First-principles data

CuNiSb (space group P4/nmm) (on the lattice of RhNiSb) was studied in DFT (PBEsol), where its DOS near E$_F$ (about ±0.2 eV) equals 0.658 states/eV per atom, its free-carrier plasma energy averaged over all directions equals 5.376 eV, its Drude plasma frequency for light polarized in the basal plane equals 5.261 eV, its c-axis Drude plasma frequency equals 5.598 eV, its direction-averaged resistivity scaling figure of merit (ρ$_{0λ}$) equals 9.274 10⁻¹⁶ Ω m² and its (ρλ)_ab equals 9.002 10⁻¹⁶ Ω m².
Ga2Al2P3Sb (space group Amm2) was studied in MVS (remark: doubtful), where its electron band mass equals 0.29 m₀.
Pt$_7$Cu (space group Fm-3m) was studied in LAK (remark: doubtful), where its DOS near E$_F$ (about ±0.2 eV) equals 1.236 states/eV per atom.
V$_3$CrRu$_4$ (space group Im-3m) was studied in AM05, where its formation enthalpy equals -0.12 eV per atom.